Calculated properties

Formula, Case, Theory, Remark, Result
SiF adsorbed on Mo(110) precovered with 10.7 O per nm², 1.12 nm² cell, rev-vdW-DF2, this method missed its lab check on clean surfaces; the layer has a lower arrangement that the search missed, "formation energy relative to HF(g), SiH₄(g) and H₂(g) -2.05 eV; ΔE_ads relative to the clean surface (positive = weaker adsorption) 0.61 eV"
N on O's site in amorphous InGaZnO4 of low density (5.53 g/cm³), "at an O site originally bonded to Ga at 1.88 Å, Zn at 1.99 Å, Ga at 2.02 Å, In at 2.31 Å, Fermi level at the conduction band minimum, against ½N2 and ½O2", DD-PBE0, "a learned potential made the glass; not checked against measurements, and a related check on crystals missed; one site in one model", defect formation energy E^f[X^q] for q = +1 5.54 eV; defect formation energy E^f[X^q] for q = -1 3.07 eV